DFT results

According to strained cells' stresses (r2SCAN+rVV10), trigonal hafnium(IV) selenide [P-3m1] (temperature: 600, bands: hse06, carriers: electrons, doping: 19) has a longitudinal modulus M passed to AMSET of 68 GPa. At the strained cells' stresses (r2SCAN) level, orthorhombic Sc<sub>2</sub>TeSe<sub>2</sub> [Immm] shows a longitudinal modulus M passed to AMSET of 88 GPa. At the strained cells' stresses (r2SCAN+rVV10) level, β-indium(II) selenide [P6<sub>3</sub>/mmc] shows a longitudinal modulus M passed to AMSET of 48 GPa. At the strained cells' stresses (r2SCAN+rVV10) level, tetragonal ordered Mg<sub>0.25</sub>Hg<sub>0.75</sub>S [I-42m] (temperature: 900, bands: hse06, carriers: holes, doping: 19) shows a longitudinal modulus M passed to AMSET of 81 GPa. According to strained cells' stresses (r2SCAN+rVV10), orthorhombic BaAg<sub>2</sub>SnS<sub>4</sub> [I222] has a longitudinal modulus M passed to AMSET of 67 GPa. According to strained cells' stresses (r2SCAN), rhombohedral La<sub>6</sub>MoO<sub>12</sub> [R-3] has a longitudinal modulus M passed to AMSET of 202 GPa. According to strained cells' stresses (r2SCAN), rock salt indium mononitride has a longitudinal modulus M passed to AMSET of 332 GPa. According to strained cells' stresses (r2SCAN), MgB4 [Pnma] has a longitudinal modulus M passed to AMSET of 324 GPa. According to strained cells' stresses (r2SCAN), triclinic silver gallium germanium sulfide [P1] has a longitudinal modulus M passed to AMSET of 57 GPa. According to strained cells' stresses (r2SCAN+rVV10), tetragonal CuHg<sub>2</sub>AlTe<sub>4</sub> [I-4] (temperature: 300, bands: hse06, carriers: holes, doping: 19) has a longitudinal modulus M passed to AMSET of 76 GPa. At the strained cells' stresses (r2SCAN) level, tetragonal HgBeS<sub>2</sub> [I-42d] shows a longitudinal modulus M passed to AMSET of 123 GPa. According to strained cells' stresses (r2SCAN+rVV10), Ca2Bi2Se5 [P-3m1] has a longitudinal modulus M passed to AMSET of 71 GPa. At the strained cells' stresses (r2SCAN) level, NaZn2GaTe4 [I-42m] shows a longitudinal modulus M passed to AMSET of 57 GPa. According to strained cells' stresses (r2SCAN+rVV10), monoclinic PbSc<sub>2</sub>Te<sub>4</sub> [C2/m] has a longitudinal modulus M passed to AMSET of 67 GPa. At the strained cells' stresses (r2SCAN+rVV10) level, orthorhombic LiInTeS [I2<sub>1</sub>2<sub>1</sub>2<sub>1</sub>] shows a longitudinal modulus M passed to AMSET of 55 GPa. According to strained cells' stresses (r2SCAN), orthorhombic LaZrO<sub>2</sub>N [Pnma] has a longitudinal modulus M passed to AMSET of 307 GPa.